Calculated properties

We ran r²SCAN on rhombohedral RbYTe2 in R-3m and found that its hole effective mass (harmonic mean over directions) is 0.358 m₀. We ran r²SCAN on LiPN2 in I-42d (+2% uniaxial strain along [100]) (remark: doubtful) and found that its hole effective mass (harmonic mean over directions) is 1.155 m₀. We ran r²SCAN on rock-salt calcium selenide and found that its hole effective mass (harmonic mean over directions) is 0.436 m₀. When Cs2SnBr4Cl2 in I4/mmm is calculated with optB88-vdW (remark: doubtful), the hole effective mass (harmonic mean over directions) is 1.094 m₀. When tetragonal B2NP in I-42d (+1.5% biaxial strain in the (110) plane) is calculated with GLLB-SC, the hole effective mass (harmonic mean over directions) is 0.778 m₀. We ran GGA-PBE on HfSiC2 in P3m1 (-1.6% uniaxial strain along [1-100]) and found that its hole effective mass (harmonic mean over directions) is 0.696 m₀, its E_strain is 2.273 meV per atom and its applied uniaxial stress (σ > 0 for tension) is -3.391 GPa. We ran r²SCAN on half-Heusler TiNiGe in F-43m (at 6 GPa) and found that its hole effective mass (harmonic mean over directions) is 0.802 m₀. We ran GGA-PBE on wurtzite zinc(II) oxide in P6_3mc (+0.75% biaxial strain in the (0001) plane) and found that its hole effective mass (harmonic mean over directions) is 0.400 m₀, its E_strain is 0.812 meV per atom and its average in-plane stress (tensile positive) is 1.523 GPa. When unstrained ZnO (P63mc) is measured, the hole mass is 0.59 m_e (overall value). When Rb2NaRhF6 in Fm-3m is calculated with vdW-DF-cx (remark: doubtful), the hole effective mass (harmonic mean over directions) is 6.789 m₀. When trigonal GaAl2P2As in P3m1 is calculated with LDA, the hole effective mass (harmonic mean over directions) is 0.266 m₀. When rutile MgF2 in P42/mnm (at 6 GPa) is calculated with GGA-PBEsol, the hole effective mass (harmonic mean over directions) is 2.805 m₀. We ran mBJ on tetragonal Zn3S2Se in I-4m2 and found that its hole effective mass (harmonic mean over directions) is 0.516 m₀. We ran GGA-PBE on tetragonal AlBN2 in P-4m2 (remark: doubtful) and found that its hole effective mass (harmonic mean over directions) is 0.719 m₀. When trigonal YScN2 in P3m1 is calculated with GGA-PBEsol, the hole effective mass (harmonic mean over directions) is 0.433 m₀, the arithmetic mean of the Voigt and Reuss shear moduli is 50.91 GPa, the Young's modulus E in the Hill approximation is 136.4 GPa, the elastic modulus C11 is 193.9 GPa and the elastic modulus C12 is 150.3 GPa. When zinc-blende silicon carbide (at 3 GPa) is calculated with LDA, the hole effective mass (harmonic mean over directions) is 0.504 m₀. As measured, SiC (3C, F-43m) at ambient pressure has a hole mass of 0.45 m_e. When rhombohedral AgNCO in R3m is calculated with r²SCAN, the hole effective mass (harmonic mean over directions) is 1.236 m₀. When trigonal GaAlN2 in P3m1 (-1% biaxial strain in the (11-20) plane) is calculated with PBEsol+D3, the hole effective mass (harmonic mean over directions) is 0.719 m₀. When zinc-blende cadmium telluride in F-43m (+1.5% biaxial strain in the (001) plane) is calculated with LDA, the hole effective mass (harmonic mean over directions) is 0.119 m₀, the E_strain is 1.868 meV per atom and the average in-plane stress (tensile positive) is 0.647 GPa. In the lab, unstrained CdTe (zincblende, F-43m) shows a hole mass of 0.63 m_e (300 K). We ran r²SCAN on rhombohedral BeZnSe2 in R3m (+1% biaxial strain in the (0001) plane) and found that its hole effective mass (harmonic mean over directions) is 0.369 m₀, its E_strain is 1.724 meV per atom and its average in-plane stress (tensile positive) is 1.479 GPa. When tetragonal SnSiO4 in I-4 (on the lattice of GeSiO4) is calculated with GGA-PBEsol (remark: doubtful), the hole effective mass (harmonic mean over directions) is 3.163 m₀. We ran GGA-PBEsol on Al2AsSb in P-4m2 (at 3 GPa) and found that its hole effective mass (harmonic mean over directions) is 0.204 m₀. When rhombohedral CaCP2 in R-3m is calculated with GGA-PBEsol, the hole effective mass (harmonic mean over directions) is 0.208 m₀, the elastic modulus C11 is 36.09 GPa, the elastic modulus C12 is 27.83 GPa, the elastic modulus C13 is 29.49 GPa and the elastic modulus C33 is 67.71 GPa. When Ga2AlP2Sb in I-4m2 is calculated with LDA, the hole effective mass (harmonic mean over directions) is 0.170 m₀, the arithmetic mean of the Voigt and Reuss shear moduli is 42.57 GPa, the Young's modulus E in the Hill approximation is 108.0 GPa, the elastic modulus C11 is 146.0 GPa and the elastic modulus C12 is 32.06 GPa. When rhombohedral InAlN2 in R3m is calculated with WC, the hole effective mass (harmonic mean over directions) is 0.335 m₀. We ran GGA-PBE on cubic lithium sulphide and found that its hole effective mass (harmonic mean over directions) is 0.719 m₀. We ran GGA-PBE on trigonal GaInBP3 in P3m1 (remark: doubtful: the gap is so narrow that the bands may be inverted) and found that its hole effective mass (harmonic mean over directions) is 0.209 m₀. When C in Fd-3m (+0.8% biaxial strain in the (001) plane) is calculated with revPBE, the hole effective mass (harmonic mean over directions) is 0.337 m₀. As measured, C (diamond, Fd-3m) has a hole mass of 1.1 m_e (single crystal, effective mass from Hall data, natural p-type, Hall measurements). We ran r²SCAN on hexagonal SiSn in P-6m2 and found that its hole effective mass (harmonic mean over directions) is 0.124 m₀. We ran GLLB-SC on ZnTe in F-43m (+2% uniaxial strain along [111]) and found that its hole effective mass (harmonic mean over directions) is 0.216 m₀. Experimentally, unstrained ZnTe (zinc blende, F-43m) has a hole mass of 0.6 m_e (single value). We ran LDA on tetragonal ScInN2 in P4/mmm (at 12 GPa) and found that its hole effective mass (harmonic mean over directions) is 0.484 m₀. When α-NaFeO2-type sodium indate in R-3m (on the lattice of CuInO2) is calculated with TPSS (remark: doubtful), the hole effective mass (harmonic mean over directions) is 1.697 m₀. We ran r2SCAN+SOC on CdZnSe2 in P-4m2 and found that its hole effective mass (harmonic mean over directions) is 0.243 m₀.